Simulation summary

| crystal | space group | method | result |
|---|---|---|---|
| RaHgTeS | P6₃mc | HSE06 hybrid DFT | calculated band gap 1.0 eV |
| Pd₂AgH₂ | P3m1 | r2SCAN meta-GGA | wavenumber of the lowest optical phonon at the Γ point 53 cm^-1; ω_max(Γ) without LO-TO splitting 1066 cm^-1 |
| Ca₄Rh₃H₁₂ | Im-3m | anisotropic Eliashberg theory in r²SCAN | superconducting transition temperature from anisotropic Eliashberg theory with the r2SCAN functional 0.0 K |
| Cs2K8U5O20 | Pmmn | r²SCAN+rVV10 | net magnetization 0.0 Bohr magnetons per atom |